First-principles data

Within r2SCAN meta-GGA, orthorhombic Ce3Pt3In2Sn (Amm2) is found to have an average Bader charge of Ce of 1.50 e, an average Bader charge of Pt of -1.59 e, an average Bader charge of In of 0.14 e and an average Bader charge of Sn of -0.01 e.
Sr5In4Bi5 (P4nc) was studied in r2SCAN+rVV10, where its enthalpy of formation equals -0.7 eV/atom.